Calculated properties

We ran optPBE-vdW on Ga2SSe2 [No. 8] (remark: doubtful: it includes the strain energy of another functional's geometry) and found that its E_form is -0.63 eV atom⁻¹.
When Se(Te) in SnTe [No. 62] (doped with 6.25% selenium) is calculated with r2SCAN+rVV10, the unit-cell parameter a is 12.18 Å, the lattice parameter b is 4.391 Å, the unit-cell parameter c is 4.782 Å, the doped-site bond distance d_avg, averaged over the 3 nearest neighbours is 2.778 Å and the volumetric strain based on volume per atom is -0.844 %.
When the (11-20) surface of CsAcS2 [R-3m] (4.4 Å film) is calculated with HSE06, the surface energy per unit area is 0.45 J/m².
When Ti3WRu4 [No. 166] is calculated with PBEsol, the bulk modulus B is 254 GPa.
We ran SevenNet-l3i5 (machine-learned potential) on Ag7AuSn [No. 44] and found that its bulk modulus B is 86 GPa.
We ran SOGGA11 on CoGa4Al [No. 140] and found that its DOS within ~0.4 eV of EF is 0.394 states/eV per atom.
When Sr3Al2O6 [No. 139] is calculated with rigid-ion Morse (force field) (remark: without LO-TO splitting), the highest phonon wavenumber at q = 0 (without LO–TO splitting) is 746 cm-1.
We ran HSE06 on As(Si) in Mn5Si3-type Zr5Si3 (1 out of 12) and found that its substitution energy is -0.71 eV.
We ran PET-OMat-S (machine-learned potential) on Fe5Pt2PdNi2 [No. 123] and found that its bulk modulus B is 179 GPa.
When Ti6CrMn2Ir3 [No. 65] is calculated with r²SCAN, the average distance from Ir to its 8 nearest neighbors is 2.641 Å.
When YPt2Ge [No. 62] is calculated with PBEsol, the volume is 17.8 Å³ per atom.
When the Sc4PtAu2Zn (11-20) surface [No. 166] (4.7 Å thick film) is calculated with r2SCAN+SOC, the DOS within ~0.2 eV of EF is 0.858 states/eV per atom.
We ran HSE06+D3 on a sheet of HfZr2S6 [No. 162] (number of layers: 3) and found that its calculated E_gap is 1.94 eV.
When the Ba3Au (110) surface [No. 63] (4.2 Å thick film) is calculated with HSE06, the WF is 2.36 eV.
When the FeCo4 (10-10) surface [No. 164] (8.5 Å thick film) is calculated with PBEsol, the mean nearest-neighbour (NN) spacing is 2.411 Å, the slab thickness d between the centres of the outermost atoms is 6.953 Å and the minimum interatomic distance is 2.376 Å.
We ran r2SCAN+D4 on a sheet of CuS2C2O6F6 [P-1] (1 layer) (remark: doubtful) and found that its effective mass of electrons is 3.61 m0.
We ran TM on the BaGaSbF (100) surface [No. 129] (9.6 Å thick film) and found that its ionization potential (IP) is 3.43 eV.
When MnFe4Co2Ni [I4/mmm] is calculated with PBEsol, the DOS within ~0.4 eV of EF is 1.088 states/eV per atom, the degree of spin polarisation around EF is -20.21 % and the maximum spin magnetic moment on a single atom is 2.622 μ_B.
When CuInHf2O6 [R3] is calculated with LDA, the calculated maximum gap around the Fermi energy is 1.145 eV and the calculated gap between the highest occupied and lowest unoccupied levels is 1.145 eV.
When the MgTi2Nb (110) surface [No. 123] (9.3 Å thick film) is calculated with PBEsol, the WF is 4.30 eV.
When the ScZr2Au6 (100) surface [No. 12] (4.3 Å thick film) is calculated with HSE12s, the WF is 3.54 eV.
As measured, SiO2 (amorphous) has a mean surface energy of 0.26 J/m² (siloxane (Si-O-Si) surface). We ran SCAN+rVV10 on the (001) surface of alpha-cristobalite SiO2 [P41212] (12.3 Å film) (remark: doubtful: it includes the strain energy of another functional's geometry) and found that its surface energy per unit area is 2.23 J/m².
We ran PBEsol+DMFT on the Mg2TiAu3 (110) surface [No. 123] (6.7 Å thick film) and found that its calculated E_gap is 0.00 eV.
We ran r2SCAN+D3(BJ) on V(Se)^0 (site 1 of 3) in ordered HfTaS2.5Se1.5 [No. 156] (36-atom supercell, elemental reference states) (remark: doubtful: the cell's symmetry or starting geometry may have kept it from a lower structure) and found that its defect formation enthalpy ΔHf is 3.77 eV.